Ir(111) with 1.0 Br per nm² on its terrace, etch step *IrBr2 + *Br → IrBr3(g) (the Ir is an adatom, and takes Br from the terrace), 1.02 nm² cell
functional: r2SCAN+rVV10
Bader charge on the reacting Br atom in the transition state: -0.29 e

Pt(111) with 0.9 Br per nm² on its terrace, etch step *Pt + *Br → PtBr(g) (the Pt is an adatom, and takes Br from the terrace), 1.07 nm² cell
functional: r2SCAN+rVV10
remark: its electronic state is in doubt; the saddle may be that of another motion
Bader charge on the reacting Br atom in the transition state: -0.27 e